First-principles data

Formula, Symmetry, Theory, Remark, Formation enthalpy [eV atom⁻¹]
IrPtNiGa, P4/nmm, r2SCAN, doubtful: it includes the strain energy of another functional's geometry, -0.33